DFT results

| Crystal | Space group | Case | Theory | Remark | Result |
|---|---|---|---|---|---|
| Ca-doped zinc-blende Zn<sub>0.67</sub>Mg<sub>0.33</sub>O (8.33% of cations replaced) | - | relaxed lattice parameters and positions (zero stress), one Zn<sub>28</sub>Mg<sub>16</sub>Ca<sub>4</sub>O<sub>48</sub> SQS, no configurational averaging | DFT-LDA | not checked against measurements | a-axis lattice parameter 4.544 Å |
| amorphous In-Zn-O with In:Zn = 1:2 | - | Zn atom (bonded to 4 O; 3.84 Å from the defect) at an O vacancy holding one H (charge +1; as H on metal; the missing O was bonded to 2 In and 1 Zn; nearest metals Zn at 1.8 Å, In at 2.0 Å, In at 2.3 Å, In at 3.2 Å and Zn at 3.5 Å) | r²SCAN | not checked against measurements; a learned potential made the glass; without the cell's charged background, about 0.2 eV higher per unit of positive charge; with the core hole its sign may differ | initial-state Zn 1s core-level binding energy shift relative to the Zn average in the defect-free film 0.45 eV; ΔE<sub>B</sub>(Zn 1s, initial state) with respect to the same site in the defect-free cell 0.33 eV |
| ZrO<sub>2</sub>:(Ge,Ti) in the polar Pca2₁ phase, on 6.25% and 6.25% of cation sites respectively | - | fully relaxed, one Zr<sub>28</sub>Ge<sub>2</sub>Ti<sub>2</sub>O<sub>64</sub> SQS, uniform switching through the tetragonal P4_2/nmc structure | DFT-LDA | not checked against measurements; the polar phase is strongly distorted | polarization switching barrier 23.5 meV per formula unit; relative energy of the reversed state (initial state = 0, dopants not redistributed) 8.5 meV per formula unit; half of the polarisation reversal 2P_s along the c-axis 47.0 μC cm⁻² |
| reaction AlCpI2* → AlI2* + (Cp)* on Al-terminated D023-ZrAl3(110) | - | - | r²SCAN+rVV10//rev-vdW-DF2 | this method puts whole depositions too far uphill | surface reaction energy ΔE, each adsorbate in its own cell -0.12 eV |
| unsupported 6-cation-layer ZrO<sub>2</sub> (101) slab cleaved from the tetragonal P42/nmc phase | - | bare surfaces, dopants in the topmost cation plane, 1 Al_Zr and 1 F_O per 45 Å² cell, indexing cell 3.6 × 3.6 × 5.2 Å | r²SCAN+rVV10 | not checked against measurements | smallest Al-to-F distance r<sub>min</sub> 3.33 Å; mean change of the bond vectors well away from the dopants 0.02 Å |
| hydroxylated monoclinic ZrO<sub>2</sub>(-111) with 2.3 terminal OH, 2.3 bridging OH and 2.3 H<sub>2</sub>O per nm² | - | reaction O-H* + Sn(NMe2)4 → O-Sn(NMe2)3* + HNMe2 (first ligand exchange), slab model with a 1.33 nm² lateral cell | HSE06-D3(BJ)//r²SCAN+rVV10 | r2SCAN+rVV10 missed its lab check on barriers; a barrierless path may exist; a lower path may exist; the path ends above the lowest product, and the step's own rise may be far lower | E<sub>a</sub>,overall incl. desorption (largest energy increase from any state to a later one) 0.91 eV |
| La<sub>2</sub>O<sub>3</sub>(0001) (hexagonal, hydroxylated, 10.0 OH/nm²) | - | C atom (in C3H8AlO2; bonded to 3 H and C; one of 2 alike) of the adsorbed product of the step O-AlMe(OiPr)* + H2O → O-Al(OH)(OiPr)* + CH4 (earlier: AlMe2(OiPr) monomer binds at O-H and loses Me as CH4), surface coverage 0.83 nm⁻² | r²SCAN ΔSCF on r²SCAN+rVV10 geometries | its lab check passed, but had no case like this; one of several forms of this termination; the surface is metastable, as it has a lower form; the product may have lower forms; a little less sure, as it converged slowly | E<sub>B</sub>(C 1s) (adsorbate-free surface E<sub>vac</sub> = 0, calibrated to one experimental line) 288.78 eV |
| amorphous Ga-Zn-O with Ga:Zn = 1:1 | - | O atom (neighbours Ga at 1.93 Å (which has 5 O), Ga at 1.95 Å (4 O), Zn at 2.01 Å (4 O), Zn at 2.22 Å (4 O); 2.64 Å from the defect) at an O vacancy (charge 0; the missing O was bonded to 1 Ga and 3 Zn; nearest metals Zn at 1.4 Å, Zn at 1.8 Å, Zn at 2.1 Å, Ga at 2.2 Å and Ga at 3.5 Å), spectrum broadened by 1 eV, photon energies calibrated using the experimental ZnO peak | r²SCAN with half a core hole | such values missed their lab check; a learned potential made the glass | onset energy of the oxygen K-edge NEXAFS spectrum at the 0.25 Mb level 531.94 eV; spectral centroid E<sub>c</sub> of the oxygen K-edge absorption in the range 528 to 548 eV 539.27 eV; position of the 1st of 3 absorption peaks at the O K edge 534.3 eV; O K-edge NEXAFS peak energy (2nd peak out of 3) 539.6 eV; O K-edge XAS peak energy E<sub>peak</sub> (3rd of 3) 542.4 eV |
| alpha-quartz SiO2 | P3221 | Hf on Si's site next to interstitial O, in its lowest form at each charge | DD-r²SCAN | depends on the cell's size; not checked against measurements | pressure coefficient of the (-1/-2) charge transition level with respect to the valence band edge 90 meV/GPa; linear pressure coefficient of E<sub>CBM</sub> − ε(-1/-2) 39 meV/GPa |
| HfZrO<sub>4</sub> | Pc, No. 7 | tungsten incorporated on the hafnium sublattice next to silicon incorporated on the hafnium sublattice, polar orthorhombic phase, Hf and Zr in alternate (001) planes, charge -1, spin 3/2, about C1 symmetry, nucleus: W with 6 O at 2.06 to 2.18 Å, part of the defect and with the most spin | r²SCAN on HSE06 geometries | transition-metal guests' couplings missed their lab check; the orbital term is left out, and may be large; the isotropic part lacks core polarization; in a test radical the isotropic part was over 25% off the all-electron value | dipolar hyperfine constant T(¹⁸³W) (A∥ = A<sub>iso</sub> + 2T) 2.51 MHz |
| bond-breaking step MoO<sub>2</sub>Br<sub>2</sub>* → MoO<sub>2</sub>Br* + bromine adatom on molybdenum (321) with a preadsorbed NH density of 12.6 nm⁻² | - | slab area 1.11 × 10⁻¹⁴ cm² per cell | harmonic transition-state theory on rev-vdW-DF2 | this method missed its lab check on clean surfaces' barriers; it may split as it lands; a ligand has nearly left the adsorbed molecule; may be too fast, as any rise to the separated fragments isn't counted | log10(k<sub>f</sub>/s⁻¹) at 200 °C 11.0; log10(k<sub>f</sub>/s⁻¹) at 300 °C 11.3; log10(k<sub>f</sub>/s⁻¹) at 400 °C 11.4 |
| In-Ga-Zn oxide (amorphous, 1:3:2 metal atomic ratio) | - | Ga atom (bonded to 5 O; 3.56 Å from the defect) at interstitial H (charge +1; as a hydroxyl; nearest metals Ga at 2.3 Å, Ga at 2.4 Å, Zn at 2.5 Å, Zn at 2.9 Å and Ga at 3.1 Å) | HSE06 on r²SCAN geometries | such values missed their lab check; a learned potential made the glass; includes a lasting rearrangement of the glass | ⁷¹Ga quadrupole coupling C_Q (eQV_zz/h) 10.8 MHz |
| Si<sub>3</sub>N<sub>4</sub>/Al<sub>0.25</sub>Ga<sub>0.75</sub>N structure with polar interfaces | - | interstitial H (charge -1; 5.4 Å into the amorphous Si3N4 from the interface at the N face (000-1) of Al0.25Ga0.75N; nearest its centre are H at 0.0 Å, Si at 1.4 Å and H at 1.7 Å) in a stack | PBEsol on HSE06 geometries | atoms' shifts narrowly missed their lab check; one small model of the interface; includes a wider rearrangement of the stack | defect-induced Si 2p BE shift in the initial-state approximation (one atom, 2.5 Å from the defect center) -0.39 eV; defect-induced N 1s BE shift in the initial-state approximation (one atom, 2.6 Å from the defect center) -0.25 eV; defect-induced Si 2p BE shift in the initial-state approximation (one atom, 2.7 Å from the defect center) -0.51 eV; defect-induced Si 2p BE shift in the initial-state approximation (one atom, 2.8 Å from the defect center) -0.22 eV; defect-induced ΔE<sub>B</sub>(N 1s) (initial state, one atom 3.0 Å from the defect center, lower of 2 distinct values there) -0.18 eV; defect-induced initial-state N 1s binding-energy shift for one atom 3.0 Å from the defect center (higher-valued of 2 site types at that distance) 1.33 eV |
| bare wurtzite ZnO(10-10) surface | - | Cl atom (bonded to Hf, and to Zn of the surface; one of 4 alike) of intact adsorbed HfCl4, surface coverage 0.75 nm⁻² | PBEsol ΔSCF on r²SCAN+rVV10 geometries | its lab check passed, but had no case like this | E<sub>B</sub>(Cl 2p3/2) (adsorbate-free surface E<sub>vac</sub> = 0, calibrated to one experimental line) 204.30 eV |
| clean (110) surface of tungsten | - | surface W atom (bonded to 10 W, and to C and O of the adsorbate; level with the adsorbate-free surface's top heavy atom; one of 2 alike) beside the adsorbed product of the step Co(C5H5)(CO)* → Co(C5H5)* + CO* (earlier: CoCp(CO)2 dissociates at its bond to CO), surface coverage 0.88 nm⁻² | r²SCAN+rVV10 | the product may have lower forms | minimum W–W bond length 2.69 Å; length of the longest tungsten–tungsten bond 3.19 Å; interatomic distance of the W-C bond (substrate to adsorbate) 2.26 Å; interatomic distance of the W-O bond (substrate to adsorbate) 2.43 Å |
| β-Si<sub>3</sub>N<sub>4</sub>(0001) with 6.0 OH and 6.0 NH per nm², after replacing 0.7 OH per nm² by Br | - | reaction OH(surface) + 1/2 Br2(g) → Br(surface) + 1/2 O2(g) + 1/2 H2(g), periodic surface cell, 1.50 nm² in area | RPBE//r²SCAN+rVV10 | not checked against measurements; the starting surface has a lower form | mean differential reaction energy over the range from zero to this coverage 2.27 eV |
| h-BN | - | magnesium incorporated on the boron sublattice, at the measured lattice, charge 0, spin 1/2, about C1 symmetry, nucleus: N with 3 B at 1.44 to 1.45 Å, 2.4 Å from the atom with the most spin, mean of 2 alike | HSE | the sign means little, as η is near 1 | ¹⁴N nuclear quadrupole coupling constant -0.23 MHz; quadrupole asymmetry parameter 0.95 |
| galena (PbS) | Fm-3m | interstitial Cl, in the growth that favours it most, with chemical potentials relative to the elements of -1.52 eV for Cl | r²SCAN+rVV10 with HSE06 band edges | a lower state may be missing; the guest may have taken a host atom's site; not checked against measurements | formation energy in the +1 charge state with the Fermi level at the valence band maximum 1.76 eV; defect formation energy at mid-gap 2.17 eV |
| Si(100)-(2×1), with one Cl on each dimer atom | - | C atom (in C4H11O3P; bonded to 3 H and C) of reacted BuPO3H2 (bonded to the surface, from which Cl came loose), coverage 0.42 per nm² | HSE06 ΔSCF on r²SCAN+rVV10 geometries | its lab check passed, but had no case like this; other products may be lower | E<sub>B</sub>(C 1s) (adsorbate-free surface E<sub>vac</sub> = 0, calibrated to one experimental line) 290.24 eV |
| initially bare CoSi2(111), ending in a Si-Co-Si trilayer, after adsorbing 16.4 S per nm² | - | removal of one surface atom as Co(g), 1.10 nm² cell | r²SCAN+rVV10 | not checked against measurements; a rebuilt layer, which a real surface needn't reach; an upper bound | E<sub>removal</sub> (easiest site found, any ligands from the surface) 5.41 eV |
| SiI<sub>2</sub>OCH<sub>3</sub>(ads) → SiIOCH<sub>3</sub>(ads) + I(ads) on HfSi(210) (Si termination, b < c < a setting) | - | - | harmonic transition-state theory on optB88-vdW//rev-vdW-DF2 | the same calculation in rev-vdW-DF2 missed its lab check on barriers | log10(k<sub>f</sub>/s⁻¹) at 200 °C 12.5; log10(k<sub>f</sub>/s⁻¹) at 300 °C 12.7; log10(k<sub>f</sub>/s⁻¹) at 400 °C 12.8; log₁₀(k_−1/s⁻¹), reverse step, per site with θ = 1 for each reacting adsorbate, T = 300 °C 10.1 |
| amorphous Ga-Zn oxide (Ga:Zn = 2:1) | - | O atom (bonded to 3 Ga; 3.31 Å from the defect) at an O vacancy (charge +2; the missing O was bonded to 2 Ga and 1 Zn; nearest metals Ga at 2.1 Å, Zn at 2.1 Å, Ga at 2.5 Å, Zn at 2.8 Å and Ga at 3.1 Å) | r²SCAN | such values missed their lab check; a learned potential made the glass; includes a lasting rearrangement of the glass | ¹⁷O C_Q 4.63 MHz; η (EFG) 0.30 |
| clean Si<sub>0.5</sub>Ge<sub>0.5</sub>(100) with the p(2×2) buckled-dimer reconstruction | - | one impact of a neutral 5 eV H atom, 0 K slab, normal-incidence trajectory whose line lies 0.80 Å from one Ge at the top and 1.81 Å from another Ge 1.5 Å under the top | r²SCAN molecular dynamics | not checked against measurements; one trajectory, not a mean | number of substrate bonds left broken 0.00 |
| amorphous In-Ga-O with In:Ga = 1:5 | - | H atom (of a hydroxyl; nearest O at 0.991 and 1.68 Å; its O has Ga at 2.02 Å (which has 5 O), Ga at 2.15 Å (5 O), In at 2.32 Å (6 O)) at interstitial H (charge +1; as a hydroxyl; nearest metals Ga at 2.5 Å, Ga at 2.6 Å, In at 2.8 Å, Ga at 2.8 Å and Ga at 2.8 Å) | LAK on r²SCAN geometries | such values missed their lab check, which had only other elements; a learned potential made the glass; includes a lasting rearrangement of the glass | ²H NMR quadrupolar coupling parameter C_Q 0.213 MHz; η (EFG) 0.05 |